Relaxed structures from a DFT study of an adlayer of CN on Ir(100)

They can include metastable forms and reference structures, such as a clean host or a free molecule. Learned potentials proposed many of the starting structures, and made any amorphous part.

A slab (CIr80N), relaxed in rev-vdW-DF2 with the first 48 atoms held:
82
Lattice="10.9144 0 0 0 10.9144 0 0 0 25" pbc="T T F"
Ir 0 0 6
Ir 2.729 0 6
Ir 5.457 0 6
Ir 8.186 0 6
Ir 0 2.729 6
Ir 2.729 2.729 6
Ir 5.457 2.729 6
Ir 8.186 2.729 6
Ir 0 5.457 6
Ir 2.729 5.457 6
Ir 5.457 5.457 6
Ir 8.186 5.457 6
Ir 0 8.186 6
Ir 2.729 8.186 6
Ir 5.457 8.186 6
Ir 8.186 8.186 6
Ir 1.364 1.364 7.929
Ir 4.093 1.364 7.929
Ir 6.822 1.364 7.929
Ir 9.55 1.364 7.929
Ir 1.364 4.093 7.929
Ir 4.093 4.093 7.929
Ir 6.822 4.093 7.929
Ir 9.55 4.093 7.929
Ir 1.364 6.822 7.929
Ir 4.093 6.822 7.929
Ir 6.822 6.822 7.929
Ir 9.55 6.822 7.929
Ir 1.364 9.55 7.929
Ir 4.093 9.55 7.929
Ir 6.822 9.55 7.929
Ir 9.55 9.55 7.929
Ir 0 0 9.859
Ir 2.729 0 9.859
Ir 5.457 0 9.859
Ir 8.186 0 9.859
Ir 0 2.729 9.859
Ir 2.729 2.729 9.859
Ir 5.457 2.729 9.859
Ir 8.186 2.729 9.859
Ir 0 5.457 9.859
Ir 2.729 5.457 9.859
Ir 5.457 5.457 9.859
Ir 8.186 5.457 9.859
Ir 0 8.186 9.859
Ir 2.729 8.186 9.859
Ir 5.457 8.186 9.859
Ir 8.186 8.186 9.859
Ir 1.369 1.368 11.826
Ir 4.092 1.358 11.815
Ir 6.816 1.368 11.828
Ir 9.55 1.367 11.822
Ir 1.358 4.099 11.804
Ir 4.093 4.098 11.816
Ir 6.826 4.098 11.803
Ir 9.549 4.089 11.818
Ir 1.361 6.82 11.808
Ir 4.093 6.82 11.818
Ir 6.824 6.821 11.809
Ir 9.549 6.82 11.812
Ir 4.092 9.542 11.823
Ir 1.366 9.551 11.816
Ir 6.819 9.552 11.815
Ir 9.55 9.55 11.812
Ir 8.189 2.737 13.64
Ir 10.913 2.738 13.639
Ir -0.001 5.458 13.634
Ir 2.72 5.466 13.635
Ir 5.466 5.466 13.635
Ir 8.186 5.458 13.634
Ir 2.722 8.172 13.633
Ir 5.464 8.173 13.634
Ir 8.187 8.181 13.636
Ir 10.913 8.18 13.635
Ir 8.196 10.908 13.632
Ir 10.906 10.907 13.631
Ir 2.703 2.754 13.737
Ir 5.482 2.753 13.737
Ir 2.655 10.875 13.727
Ir 5.528 10.875 13.726
C 4.093 1.791 14.818
N 4.093 0.532 15.131

A slab (CIr80N), relaxed in rev-vdW-DF2 with the first 48 atoms held:
82
Lattice="10.9144 0 0 0 10.9144 0 0 0 25" pbc="T T F"
Ir 0 0 6
Ir 2.729 0 6
Ir 5.457 0 6
Ir 8.186 0 6
Ir 0 2.729 6
Ir 2.729 2.729 6
Ir 5.457 2.729 6
Ir 8.186 2.729 6
Ir 0 5.457 6
Ir 2.729 5.457 6
Ir 5.457 5.457 6
Ir 8.186 5.457 6
Ir 0 8.186 6
Ir 2.729 8.186 6
Ir 5.457 8.186 6
Ir 8.186 8.186 6
Ir 1.364 1.364 7.929
Ir 4.093 1.364 7.929
Ir 6.822 1.364 7.929
Ir 9.55 1.364 7.929
Ir 1.364 4.093 7.929
Ir 4.093 4.093 7.929
Ir 6.822 4.093 7.929
Ir 9.55 4.093 7.929
Ir 1.364 6.822 7.929
Ir 4.093 6.822 7.929
Ir 6.822 6.822 7.929
Ir 9.55 6.822 7.929
Ir 1.364 9.55 7.929
Ir 4.093 9.55 7.929
Ir 6.822 9.55 7.929
Ir 9.55 9.55 7.929
Ir 0 0 9.859
Ir 2.729 0 9.859
Ir 5.457 0 9.859
Ir 8.186 0 9.859
Ir 0 2.729 9.859
Ir 2.729 2.729 9.859
Ir 5.457 2.729 9.859
Ir 8.186 2.729 9.859
Ir 0 5.457 9.859
Ir 2.729 5.457 9.859
Ir 5.457 5.457 9.859
Ir 8.186 5.457 9.859
Ir 0 8.186 9.859
Ir 2.729 8.186 9.859
Ir 5.457 8.186 9.859
Ir 8.186 8.186 9.859
Ir 1.361 1.365 11.812
Ir 4.096 1.365 11.812
Ir 6.828 1.366 11.848
Ir 9.544 1.366 11.848
Ir 1.361 4.095 11.811
Ir 4.096 4.095 11.811
Ir 6.823 4.087 11.818
Ir 9.548 4.087 11.818
Ir 1.364 6.819 11.815
Ir 4.093 6.819 11.815
Ir 6.82 6.819 11.812
Ir 9.551 6.819 11.812
Ir 1.362 9.543 11.806
Ir 4.095 9.543 11.806
Ir 6.833 9.562 11.835
Ir 9.538 9.562 11.835
Ir 0.025 2.735 13.638
Ir 2.729 2.729 13.632
Ir 5.432 2.735 13.638
Ir 0.005 5.46 13.639
Ir 2.729 5.455 13.635
Ir 5.452 5.46 13.639
Ir 8.186 5.468 13.636
Ir 8.186 8.148 13.641
Ir 0.004 8.179 13.638
Ir 2.729 8.186 13.633
Ir 5.453 8.179 13.638
Ir 0.033 10.903 13.633
Ir 2.729 10.913 13.631
Ir 5.424 10.903 13.633
Ir 8.186 2.829 13.748
Ir 8.186 10.792 13.743
C 8.186 1.568 15.221
N 8.186 0.545 15.867

A slab (C4Ir80N4), relaxed in rev-vdW-DF2 with the first 48 atoms held:
88
Lattice="10.9144 0 0 0 10.9144 0 0 0 25" pbc="T T F"
Ir 0 0 6
Ir 2.729 0 6
Ir 5.457 0 6
Ir 8.186 0 6
Ir 0 2.729 6
Ir 2.729 2.729 6
Ir 5.457 2.729 6
Ir 8.186 2.729 6
Ir 0 5.457 6
Ir 2.729 5.457 6
Ir 5.457 5.457 6
Ir 8.186 5.457 6
Ir 0 8.186 6
Ir 2.729 8.186 6
Ir 5.457 8.186 6
Ir 8.186 8.186 6
Ir 1.364 1.364 7.929
Ir 4.093 1.364 7.929
Ir 6.822 1.364 7.929
Ir 9.55 1.364 7.929
Ir 1.364 4.093 7.929
Ir 4.093 4.093 7.929
Ir 6.822 4.093 7.929
Ir 9.55 4.093 7.929
Ir 1.364 6.822 7.929
Ir 4.093 6.822 7.929
Ir 6.822 6.822 7.929
Ir 9.55 6.822 7.929
Ir 1.364 9.55 7.929
Ir 4.093 9.55 7.929
Ir 6.822 9.55 7.929
Ir 9.55 9.55 7.929
Ir 0 0 9.859
Ir 2.729 0 9.859
Ir 5.457 0 9.859
Ir 8.186 0 9.859
Ir 0 2.729 9.859
Ir 2.729 2.729 9.859
Ir 5.457 2.729 9.859
Ir 8.186 2.729 9.859
Ir 0 5.457 9.859
Ir 2.729 5.457 9.859
Ir 5.457 5.457 9.859
Ir 8.186 5.457 9.859
Ir 0 8.186 9.859
Ir 2.729 8.186 9.859
Ir 5.457 8.186 9.859
Ir 8.186 8.186 9.859
Ir 1.348 1.365 11.798
Ir 4.093 1.364 11.797
Ir 6.838 1.364 11.798
Ir 9.55 1.364 11.824
Ir 1.364 4.093 11.802
Ir 4.093 4.101 11.789
Ir 6.822 4.093 11.802
Ir 9.55 4.085 11.789
Ir 1.381 6.821 11.798
Ir 4.093 6.822 11.824
Ir 6.805 6.821 11.798
Ir 9.55 6.822 11.797
Ir 4.093 9.543 11.789
Ir 6.822 9.55 11.802
Ir 1.364 9.55 11.802
Ir 9.55 9.558 11.789
Ir 0.079 0.016 13.704
Ir 2.723 0.006 13.708
Ir 5.463 0.006 13.708
Ir 8.107 0.016 13.704
Ir 0.079 2.713 13.703
Ir 2.723 2.722 13.708
Ir 5.463 2.722 13.709
Ir 8.107 2.712 13.703
Ir 0.006 5.463 13.708
Ir 2.65 5.473 13.704
Ir 5.536 5.473 13.704
Ir 8.18 5.463 13.708
Ir 0.006 8.18 13.708
Ir 2.65 8.17 13.704
Ir 5.536 8.169 13.704
Ir 8.18 8.18 13.709
C 4.093 3.716 14.809
C 9.55 4.47 14.809
C 9.55 9.173 14.809
C 4.093 9.927 14.809
N 9.55 3.218 15.145
N 4.093 4.968 15.145
N 4.093 8.675 15.144
N 9.55 10.426 15.143

A slab (C4Ir80N4), relaxed in rev-vdW-DF2 with the first 48 atoms held:
88
Lattice="10.9144 0 0 0 10.9144 0 0 0 25" pbc="T T F"
Ir 0 0 6
Ir 2.729 0 6
Ir 5.457 0 6
Ir 8.186 0 6
Ir 0 2.729 6
Ir 2.729 2.729 6
Ir 5.457 2.729 6
Ir 8.186 2.729 6
Ir 0 5.457 6
Ir 2.729 5.457 6
Ir 5.457 5.457 6
Ir 8.186 5.457 6
Ir 0 8.186 6
Ir 2.729 8.186 6
Ir 5.457 8.186 6
Ir 8.186 8.186 6
Ir 1.364 1.364 7.929
Ir 4.093 1.364 7.929
Ir 6.822 1.364 7.929
Ir 9.55 1.364 7.929
Ir 1.364 4.093 7.929
Ir 4.093 4.093 7.929
Ir 6.822 4.093 7.929
Ir 9.55 4.093 7.929
Ir 1.364 6.822 7.929
Ir 4.093 6.822 7.929
Ir 6.822 6.822 7.929
Ir 9.55 6.822 7.929
Ir 1.364 9.55 7.929
Ir 4.093 9.55 7.929
Ir 6.822 9.55 7.929
Ir 9.55 9.55 7.929
Ir 0 0 9.859
Ir 2.729 0 9.859
Ir 5.457 0 9.859
Ir 8.186 0 9.859
Ir 0 2.729 9.859
Ir 2.729 2.729 9.859
Ir 5.457 2.729 9.859
Ir 8.186 2.729 9.859
Ir 0 5.457 9.859
Ir 2.729 5.457 9.859
Ir 5.457 5.457 9.859
Ir 8.186 5.457 9.859
Ir 0 8.186 9.859
Ir 2.729 8.186 9.859
Ir 5.457 8.186 9.859
Ir 8.186 8.186 9.859
Ir 1.364 1.353 11.789
Ir 4.093 1.365 11.803
Ir 6.822 1.376 11.789
Ir 9.55 1.364 11.803
Ir 1.364 4.094 11.808
Ir 4.093 4.093 11.799
Ir 6.821 4.092 11.808
Ir 9.55 4.093 11.799
Ir 1.364 6.81 11.789
Ir 4.093 6.822 11.803
Ir 6.822 6.833 11.789
Ir 9.55 6.822 11.803
Ir 6.822 9.549 11.808
Ir 1.364 9.551 11.808
Ir 4.093 9.55 11.799
Ir 9.55 9.55 11.8
Ir 2.735 2.73 13.705
Ir 10.908 2.73 13.704
Ir 5.378 2.751 13.708
Ir 8.265 2.751 13.708
Ir 2.808 5.435 13.708
Ir 10.835 5.435 13.708
Ir 5.451 5.456 13.704
Ir 8.192 5.455 13.704
Ir 2.735 8.187 13.704
Ir 5.377 8.208 13.708
Ir 8.266 8.208 13.708
Ir 10.908 8.187 13.704
Ir 2.808 10.892 13.708
Ir 5.451 10.913 13.704
Ir 8.192 10.913 13.704
Ir 10.835 10.892 13.708
C 6.822 0.99 14.805
C 1.364 1.739 14.805
C 6.822 6.449 14.805
C 1.364 7.196 14.805
N 1.364 0.486 15.144
N 6.821 2.243 15.144
N 1.364 5.943 15.145
N 6.822 7.701 15.144

A slab (C4Ir80N4), relaxed in rev-vdW-DF2 with the first 48 atoms held:
88
Lattice="10.9144 0 0 0 10.9144 0 0 0 25" pbc="T T F"
Ir 0 0 6
Ir 2.729 0 6
Ir 5.457 0 6
Ir 8.186 0 6
Ir 0 2.729 6
Ir 2.729 2.729 6
Ir 5.457 2.729 6
Ir 8.186 2.729 6
Ir 0 5.457 6
Ir 2.729 5.457 6
Ir 5.457 5.457 6
Ir 8.186 5.457 6
Ir 0 8.186 6
Ir 2.729 8.186 6
Ir 5.457 8.186 6
Ir 8.186 8.186 6
Ir 1.364 1.364 7.929
Ir 4.093 1.364 7.929
Ir 6.822 1.364 7.929
Ir 9.55 1.364 7.929
Ir 1.364 4.093 7.929
Ir 4.093 4.093 7.929
Ir 6.822 4.093 7.929
Ir 9.55 4.093 7.929
Ir 1.364 6.822 7.929
Ir 4.093 6.822 7.929
Ir 6.822 6.822 7.929
Ir 9.55 6.822 7.929
Ir 1.364 9.55 7.929
Ir 4.093 9.55 7.929
Ir 6.822 9.55 7.929
Ir 9.55 9.55 7.929
Ir 0 0 9.859
Ir 2.729 0 9.859
Ir 5.457 0 9.859
Ir 8.186 0 9.859
Ir 0 2.729 9.859
Ir 2.729 2.729 9.859
Ir 5.457 2.729 9.859
Ir 8.186 2.729 9.859
Ir 0 5.457 9.859
Ir 2.729 5.457 9.859
Ir 5.457 5.457 9.859
Ir 8.186 5.457 9.859
Ir 0 8.186 9.859
Ir 2.729 8.186 9.859
Ir 5.457 8.186 9.859
Ir 8.186 8.186 9.859
Ir 1.355 1.365 11.804
Ir 4.084 1.367 11.793
Ir 6.831 1.361 11.793
Ir 9.559 1.364 11.804
Ir 1.364 4.086 11.785
Ir 4.094 4.09 11.818
Ir 6.821 4.099 11.785
Ir 9.551 4.095 11.818
Ir 1.374 6.825 11.793
Ir 4.102 6.822 11.805
Ir 6.813 6.821 11.804
Ir 9.541 6.818 11.793
Ir 1.364 9.547 11.818
Ir 4.093 9.543 11.785
Ir 6.821 9.553 11.818
Ir 9.55 9.557 11.785
Ir 0.057 0.025 13.701
Ir 2.73 0.007 13.704
Ir 5.459 0.016 13.712
Ir 8.124 0.033 13.711
Ir 2.791 2.696 13.711
Ir 5.455 2.712 13.711
Ir 8.184 2.722 13.704
Ir 10.858 2.704 13.701
Ir 2.727 5.464 13.704
Ir 5.401 5.482 13.701
Ir 8.248 5.49 13.711
Ir 10.912 5.474 13.712
Ir 0.002 8.17 13.712
Ir 2.667 8.153 13.711
Ir 5.514 8.161 13.701
Ir 8.188 8.179 13.704
C 6.816 3.704 14.812
C 1.359 4.482 14.812
C 9.556 9.161 14.812
C 4.098 9.939 14.812
N 1.366 3.233 15.159
N 6.823 4.952 15.159
N 4.092 8.69 15.159
N 9.549 10.41 15.159

A slab (C4Ir80N4), relaxed in rev-vdW-DF2 with the first 48 atoms held:
88
Lattice="10.9144 0 0 0 10.9144 0 0 0 25" pbc="T T F"
Ir 0 0 6
Ir 2.729 0 6
Ir 5.457 0 6
Ir 8.186 0 6
Ir 0 2.729 6
Ir 2.729 2.729 6
Ir 5.457 2.729 6
Ir 8.186 2.729 6
Ir 0 5.457 6
Ir 2.729 5.457 6
Ir 5.457 5.457 6
Ir 8.186 5.457 6
Ir 0 8.186 6
Ir 2.729 8.186 6
Ir 5.457 8.186 6
Ir 8.186 8.186 6
Ir 1.364 1.364 7.929
Ir 4.093 1.364 7.929
Ir 6.822 1.364 7.929
Ir 9.55 1.364 7.929
Ir 1.364 4.093 7.929
Ir 4.093 4.093 7.929
Ir 6.822 4.093 7.929
Ir 9.55 4.093 7.929
Ir 1.364 6.822 7.929
Ir 4.093 6.822 7.929
Ir 6.822 6.822 7.929
Ir 9.55 6.822 7.929
Ir 1.364 9.55 7.929
Ir 4.093 9.55 7.929
Ir 6.822 9.55 7.929
Ir 9.55 9.55 7.929
Ir 0 0 9.859
Ir 2.729 0 9.859
Ir 5.457 0 9.859
Ir 8.186 0 9.859
Ir 0 2.729 9.859
Ir 2.729 2.729 9.859
Ir 5.457 2.729 9.859
Ir 8.186 2.729 9.859
Ir 0 5.457 9.859
Ir 2.729 5.457 9.859
Ir 5.457 5.457 9.859
Ir 8.186 5.457 9.859
Ir 0 8.186 9.859
Ir 2.729 8.186 9.859
Ir 5.457 8.186 9.859
Ir 8.186 8.186 9.859
Ir 1.364 1.358 11.806
Ir 4.093 1.369 11.8
Ir 6.822 1.358 11.806
Ir 9.55 1.369 11.8
Ir 1.364 4.083 11.789
Ir 4.093 4.105 11.805
Ir 6.822 4.083 11.789
Ir 9.55 4.105 11.805
Ir 1.364 6.815 11.806
Ir 4.093 6.826 11.8
Ir 6.821 6.815 11.806
Ir 9.55 6.826 11.8
Ir 1.364 9.541 11.789
Ir 6.822 9.54 11.789
Ir 4.093 9.562 11.805
Ir 9.55 9.562 11.805
Ir 2.738 0.002 13.713
Ir 5.447 0.002 13.713
Ir 8.196 0.002 13.713
Ir 10.905 0.002 13.712
Ir 2.793 2.702 13.697
Ir 5.393 2.702 13.697
Ir 8.249 2.703 13.696
Ir 10.851 2.703 13.697
Ir 2.739 5.459 13.713
Ir 5.447 5.459 13.713
Ir 8.195 5.459 13.713
Ir 10.905 5.459 13.713
Ir 2.791 8.16 13.696
Ir 5.393 8.16 13.697
Ir 8.251 8.16 13.697
Ir 10.852 8.16 13.696
C 1.365 4.467 14.81
C 6.822 4.467 14.809
C 1.365 9.923 14.809
C 6.821 9.924 14.81
N 1.365 3.215 15.15
N 6.822 3.215 15.15
N 6.822 8.672 15.149
N 1.364 8.672 15.151

A slab (C6Ir80N6), relaxed in rev-vdW-DF2 with the first 48 atoms held:
92
Lattice="10.9144 0 0 0 10.9144 0 0 0 25" pbc="T T F"
Ir 0 0 6
Ir 2.729 0 6
Ir 5.457 0 6
Ir 8.186 0 6
Ir 0 2.729 6
Ir 2.729 2.729 6
Ir 5.457 2.729 6
Ir 8.186 2.729 6
Ir 0 5.457 6
Ir 2.729 5.457 6
Ir 5.457 5.457 6
Ir 8.186 5.457 6
Ir 0 8.186 6
Ir 2.729 8.186 6
Ir 5.457 8.186 6
Ir 8.186 8.186 6
Ir 1.364 1.364 7.929
Ir 4.093 1.364 7.929
Ir 6.822 1.364 7.929
Ir 9.55 1.364 7.929
Ir 1.364 4.093 7.929
Ir 4.093 4.093 7.929
Ir 6.822 4.093 7.929
Ir 9.55 4.093 7.929
Ir 1.364 6.822 7.929
Ir 4.093 6.822 7.929
Ir 6.822 6.822 7.929
Ir 9.55 6.822 7.929
Ir 1.364 9.55 7.929
Ir 4.093 9.55 7.929
Ir 6.822 9.55 7.929
Ir 9.55 9.55 7.929
Ir 0 0 9.859
Ir 2.729 0 9.859
Ir 5.457 0 9.859
Ir 8.186 0 9.859
Ir 0 2.729 9.859
Ir 2.729 2.729 9.859
Ir 5.457 2.729 9.859
Ir 8.186 2.729 9.859
Ir 0 5.457 9.859
Ir 2.729 5.457 9.859
Ir 5.457 5.457 9.859
Ir 8.186 5.457 9.859
Ir 0 8.186 9.859
Ir 2.729 8.186 9.859
Ir 5.457 8.186 9.859
Ir 8.186 8.186 9.859
Ir 1.365 1.357 11.789
Ir 4.093 1.369 11.787
Ir 6.821 1.357 11.79
Ir 9.55 1.369 11.786
Ir 1.364 4.073 11.805
Ir 4.093 4.093 11.794
Ir 6.822 4.074 11.804
Ir 9.55 4.093 11.794
Ir 1.364 6.825 11.78
Ir 4.092 6.827 11.823
Ir 6.822 6.825 11.78
Ir 9.55 6.827 11.823
Ir 1.364 9.554 11.775
Ir 4.093 9.559 11.794
Ir 6.821 9.554 11.774
Ir 9.55 9.559 11.793
Ir 2.776 5.5 13.675
Ir 5.41 5.5 13.676
Ir 8.233 5.5 13.675
Ir 10.867 5.5 13.675
Ir 2.773 8.162 13.677
Ir 5.412 8.162 13.678
Ir 8.231 8.162 13.678
Ir 10.871 8.162 13.677
Ir 0.026 2.768 13.787
Ir 2.702 2.768 13.786
Ir 5.484 2.768 13.786
Ir 8.159 2.768 13.787
Ir 0.005 10.9 13.815
Ir 2.723 10.899 13.815
Ir 5.463 10.9 13.815
Ir 8.181 10.9 13.815
C 1.364 3.872 14.829
C 6.821 3.873 14.829
C 1.364 9.819 14.847
C 6.822 9.821 14.846
C 4.092 0.971 14.895
C 9.551 0.972 14.896
N 1.365 5.097 15.218
N 6.821 5.099 15.217
N 1.364 8.58 15.21
N 6.822 8.58 15.205
N 4.092 2.194 15.294
N 9.551 2.195 15.296

A slab (C6Ir80N6), relaxed in rev-vdW-DF2 with the first 48 atoms held:
92
Lattice="10.9144 0 0 0 10.9144 0 0 0 25" pbc="T T F"
Ir 0 0 6
Ir 2.729 0 6
Ir 5.457 0 6
Ir 8.186 0 6
Ir 0 2.729 6
Ir 2.729 2.729 6
Ir 5.457 2.729 6
Ir 8.186 2.729 6
Ir 0 5.457 6
Ir 2.729 5.457 6
Ir 5.457 5.457 6
Ir 8.186 5.457 6
Ir 0 8.186 6
Ir 2.729 8.186 6
Ir 5.457 8.186 6
Ir 8.186 8.186 6
Ir 1.364 1.364 7.929
Ir 4.093 1.364 7.929
Ir 6.822 1.364 7.929
Ir 9.55 1.364 7.929
Ir 1.364 4.093 7.929
Ir 4.093 4.093 7.929
Ir 6.822 4.093 7.929
Ir 9.55 4.093 7.929
Ir 1.364 6.822 7.929
Ir 4.093 6.822 7.929
Ir 6.822 6.822 7.929
Ir 9.55 6.822 7.929
Ir 1.364 9.55 7.929
Ir 4.093 9.55 7.929
Ir 6.822 9.55 7.929
Ir 9.55 9.55 7.929
Ir 0 0 9.859
Ir 2.729 0 9.859
Ir 5.457 0 9.859
Ir 8.186 0 9.859
Ir 0 2.729 9.859
Ir 2.729 2.729 9.859
Ir 5.457 2.729 9.859
Ir 8.186 2.729 9.859
Ir 0 5.457 9.859
Ir 2.729 5.457 9.859
Ir 5.457 5.457 9.859
Ir 8.186 5.457 9.859
Ir 0 8.186 9.859
Ir 2.729 8.186 9.859
Ir 5.457 8.186 9.859
Ir 8.186 8.186 9.859
Ir 1.351 1.347 11.793
Ir 4.09 1.371 11.791
Ir 6.831 1.353 11.792
Ir 9.55 1.371 11.799
Ir 1.364 4.088 11.777
Ir 4.107 4.102 11.805
Ir 6.821 4.088 11.785
Ir 9.537 4.104 11.805
Ir 1.377 6.825 11.789
Ir 4.093 6.827 11.8
Ir 6.809 6.83 11.789
Ir 9.551 6.823 11.787
Ir 1.367 9.547 11.791
Ir 6.823 9.548 11.788
Ir 4.088 9.555 11.797
Ir 9.56 9.55 11.8
Ir 2.735 2.742 13.684
Ir 10.911 2.749 13.683
Ir 5.389 2.759 13.688
Ir 8.248 2.765 13.681
Ir 2.78 5.409 13.679
Ir 5.413 5.419 13.671
Ir 8.234 5.423 13.68
Ir 10.859 5.413 13.685
Ir 0 0.013 13.761
Ir 5.463 0.021 13.825
Ir 8.144 0.038 13.784
Ir 2.684 8.143 13.787
Ir 5.501 8.146 13.779
Ir 8.185 8.164 13.814
Ir 10.909 8.157 13.823
Ir 2.768 10.905 13.78
C 6.811 1.132 14.836
C 1.349 7.061 14.835
C 6.836 7.056 14.837
C 1.367 1.861 14.856
C 9.546 9.14 14.905
C 4.117 9.917 14.889
N 1.38 0.634 15.248
N 6.82 2.366 15.205
N 1.363 5.824 15.205
N 6.824 5.826 15.218
N 4.097 8.699 15.292
N 9.53 10.368 15.281

A slab (C6Ir80N6), relaxed in rev-vdW-DF2 with the first 48 atoms held:
92
Lattice="10.9144 0 0 0 10.9144 0 0 0 25" pbc="T T F"
Ir 0 0 6
Ir 2.729 0 6
Ir 5.457 0 6
Ir 8.186 0 6
Ir 0 2.729 6
Ir 2.729 2.729 6
Ir 5.457 2.729 6
Ir 8.186 2.729 6
Ir 0 5.457 6
Ir 2.729 5.457 6
Ir 5.457 5.457 6
Ir 8.186 5.457 6
Ir 0 8.186 6
Ir 2.729 8.186 6
Ir 5.457 8.186 6
Ir 8.186 8.186 6
Ir 1.364 1.364 7.929
Ir 4.093 1.364 7.929
Ir 6.822 1.364 7.929
Ir 9.55 1.364 7.929
Ir 1.364 4.093 7.929
Ir 4.093 4.093 7.929
Ir 6.822 4.093 7.929
Ir 9.55 4.093 7.929
Ir 1.364 6.822 7.929
Ir 4.093 6.822 7.929
Ir 6.822 6.822 7.929
Ir 9.55 6.822 7.929
Ir 1.364 9.55 7.929
Ir 4.093 9.55 7.929
Ir 6.822 9.55 7.929
Ir 9.55 9.55 7.929
Ir 0 0 9.859
Ir 2.729 0 9.859
Ir 5.457 0 9.859
Ir 8.186 0 9.859
Ir 0 2.729 9.859
Ir 2.729 2.729 9.859
Ir 5.457 2.729 9.859
Ir 8.186 2.729 9.859
Ir 0 5.457 9.859
Ir 2.729 5.457 9.859
Ir 5.457 5.457 9.859
Ir 8.186 5.457 9.859
Ir 0 8.186 9.859
Ir 2.729 8.186 9.859
Ir 5.457 8.186 9.859
Ir 8.186 8.186 9.859
Ir 1.371 1.361 11.799
Ir 4.093 1.37 11.794
Ir 6.814 1.361 11.799
Ir 9.55 1.369 11.788
Ir 1.366 4.094 11.795
Ir 4.093 4.084 11.776
Ir 6.819 4.094 11.795
Ir 9.55 4.087 11.778
Ir 1.351 6.825 11.807
Ir 4.093 6.813 11.777
Ir 6.835 6.825 11.807
Ir 9.55 6.813 11.785
Ir 1.365 9.547 11.792
Ir 6.821 9.547 11.792
Ir 4.093 9.562 11.807
Ir 9.55 9.569 11.807
Ir 0.063 5.481 13.686
Ir 2.725 5.462 13.685
Ir 5.461 5.462 13.685
Ir 8.123 5.481 13.686
Ir 0.047 8.14 13.673
Ir 2.675 8.129 13.682
Ir 5.511 8.129 13.682
Ir 8.138 8.14 13.673
Ir 2.692 2.718 13.779
Ir 5.493 2.718 13.779
Ir 8.2 2.749 13.82
Ir 10.901 2.748 13.82
Ir 2.756 10.866 13.79
Ir 5.429 10.866 13.79
Ir 8.216 10.869 13.784
Ir 10.884 10.869 13.784
C 9.55 3.838 14.849
C 4.093 9.767 14.827
C 9.55 9.759 14.83
C 1.338 1.735 14.888
C 6.847 1.735 14.888
C 4.093 4.567 14.852
N 9.55 5.079 15.204
N 4.093 8.538 15.21
N 9.55 8.536 15.224
N 1.359 0.519 15.3
N 6.827 0.519 15.3
N 4.093 3.342 15.252

A slab (C6Ir80N6), relaxed in rev-vdW-DF2 with the first 48 atoms held:
92
Lattice="10.9144 0 0 0 10.9144 0 0 0 25" pbc="T T F"
Ir 0 0 6
Ir 2.729 0 6
Ir 5.457 0 6
Ir 8.186 0 6
Ir 0 2.729 6
Ir 2.729 2.729 6
Ir 5.457 2.729 6
Ir 8.186 2.729 6
Ir 0 5.457 6
Ir 2.729 5.457 6
Ir 5.457 5.457 6
Ir 8.186 5.457 6
Ir 0 8.186 6
Ir 2.729 8.186 6
Ir 5.457 8.186 6
Ir 8.186 8.186 6
Ir 1.364 1.364 7.929
Ir 4.093 1.364 7.929
Ir 6.822 1.364 7.929
Ir 9.55 1.364 7.929
Ir 1.364 4.093 7.929
Ir 4.093 4.093 7.929
Ir 6.822 4.093 7.929
Ir 9.55 4.093 7.929
Ir 1.364 6.822 7.929
Ir 4.093 6.822 7.929
Ir 6.822 6.822 7.929
Ir 9.55 6.822 7.929
Ir 1.364 9.55 7.929
Ir 4.093 9.55 7.929
Ir 6.822 9.55 7.929
Ir 9.55 9.55 7.929
Ir 0 0 9.859
Ir 2.729 0 9.859
Ir 5.457 0 9.859
Ir 8.186 0 9.859
Ir 0 2.729 9.859
Ir 2.729 2.729 9.859
Ir 5.457 2.729 9.859
Ir 8.186 2.729 9.859
Ir 0 5.457 9.859
Ir 2.729 5.457 9.859
Ir 5.457 5.457 9.859
Ir 8.186 5.457 9.859
Ir 0 8.186 9.859
Ir 2.729 8.186 9.859
Ir 5.457 8.186 9.859
Ir 8.186 8.186 9.859
Ir 6.834 1.347 11.802
Ir 1.357 1.366 11.78
Ir 4.096 1.371 11.783
Ir 9.55 1.362 11.804
Ir 1.357 4.083 11.79
Ir 4.099 4.082 11.801
Ir 6.825 4.076 11.806
Ir 9.55 4.097 11.793
Ir 1.366 6.823 11.783
Ir 4.079 6.816 11.812
Ir 6.814 6.837 11.786
Ir 9.552 6.83 11.827
Ir 9.564 9.549 11.787
Ir 1.369 9.559 11.778
Ir 4.082 9.567 11.796
Ir 6.816 9.56 11.79
Ir 2.773 5.488 13.677
Ir 5.403 5.511 13.686
Ir 8.236 5.512 13.682
Ir 10.875 5.496 13.672
Ir 2.774 8.163 13.67
Ir 5.437 8.161 13.688
Ir 8.213 8.153 13.675
Ir 10.875 8.159 13.678
Ir 8.21 0.054 13.788
Ir 2.744 2.74 13.806
Ir 0.051 2.77 13.772
Ir 5.475 2.796 13.788
Ir 8.163 2.781 13.796
Ir 0.021 10.89 13.82
Ir 2.729 10.896 13.805
Ir 5.49 10.858 13.765
C 1.397 3.857 14.835
C 6.841 3.89 14.824
C 6.47 9.412 14.839
C 9.603 1 14.889
C 3.716 1.353 14.895
C 1.376 9.802 14.851
N 1.365 5.084 15.221
N 6.826 5.113 15.225
N 1.364 8.567 15.217
N 7.692 9.466 15.237
N 4.944 1.365 15.265
N 9.574 2.218 15.294
